First-principles data

gas-phase dissociation nPr⁺ (rearranged) → CH3CH2CH⁺ (rearranged) + H, parent molecule: propyl radical by ωB97M-V//ωB97X-D3(BJ) (remark: not checked against measurements) -> dissociation energy at 0 K 3.74 eV
cleavage of free MoClI⁺ into MoCl and I with the charge retained on the I fragment by ωB97M-V//ωB97X-D3(BJ) (remark: not checked against measurements; includes a large, rough spin-orbit shift) -> dissociation energy at 0 K 4.39 eV
the gas-phase dissociation InBr3(NHMe2)⁺ (in loosely held pieces) → InBr3⁺ + HNMe2 by ωB97M-V//ωB97X-D3(BJ) (remark: not checked against measurements) -> dissociation energy at 0 K 2.52 eV
gas-phase Co⁻ formation from Co(SiCl3)⁻ by SiCl3 elimination by ωB97M-V//ωB97X-D3(BJ) (remark: not checked against measurements; a ground state's spin is unsure) -> dissociation energy at 0 K 3.36 eV
gas-phase dissociation COBr2⁺ (in loosely held pieces) → COBr + Br⁺ by ωB97M-V//ωB97X-D3(BJ) (remark: not checked against measurements) -> dissociation energy at 0 K 3.60 eV
breakup of the free negative ion GeH2Cl⁻ into GeHCl⁻ and H fragments by ωB97M-V//ωB97X-D3(BJ) (remark: not checked against measurements) -> dissociation energy at 0 K 2.93 eV
dissociation of NbO(OH)2⁺ into NbO(OH) and OH⁺ in the gas phase by ωB97M-V//ωB97X-D3(BJ) (remark: not checked against measurements) -> dissociation energy at 0 K 10.65 eV
the gas-phase dissociation HfCl3(O2CH)⁺ → HfCl3 + O2CH⁺ (rearranged) by ωB97M-V//ωB97X-D3(BJ) (remark: not checked against measurements) -> dissociation energy at 0 K 2.53 eV
gas-phase dissociation Mg(OEt)2⁻ → Mg(OEt) + OEt⁻ by ωB97M-V//ωB97X-D3(BJ) (remark: not checked against measurements) -> dissociation energy at 0 K 2.76 eV
gas-phase dissociation Si(NMe2)3(OiPr)⁺ → Si(NMe2)2(OiPr)⁺ + NMe2 by ωB97M-V//ωB97X-D3(BJ) (remark: not checked against measurements) -> dissociation energy at 0 K 2.20 eV
gas-phase dissociation AlMe2⁺ → AlMe⁺ + CH3 by ωB97M-V//ωB97X-D3(BJ) (remark: not checked against measurements) -> dissociation energy at 0 K 3.51 eV
gas-phase dissociation CH2=CF⁻ → CH2C⁻ + F, parent molecule: 1-fluorovinyl radical by ωB97M-V//ωB97X-D3(BJ) (remark: not checked against measurements) -> dissociation energy at 0 K 4.95 eV
gas-phase dissociation IrCp(C2Me2)⁻ → Ir(C2Me2)⁻ + Cp, C2Me2: 2-butyne by ωB97M-V//ωB97X-D3(BJ) (remark: not checked against measurements; a ground state's spin is unsure) -> dissociation energy at 0 K 4.34 eV
gas-phase dissociation GaMe2(NHMe)⁺ → GaMe(NHMe) + CH3⁺ by ωB97M-V//ωB97X-D3(BJ) (remark: not checked against measurements) -> dissociation energy at 0 K 5.15 eV
gas-phase dissociation Mg(OH)(OiPr)⁻ → Mg(OH)⁻ + OiPr by ωB97M-V//ωB97X-D3(BJ) (remark: not checked against measurements) -> dissociation energy at 0 K 3.20 eV
the gas-phase dissociation SnCl(OH)3⁻ → Sn(OH)3⁻ + Cl by ωB97M-V//ωB97X-D3(BJ) (remark: not checked against measurements) -> dissociation energy at 0 K 2.34 eV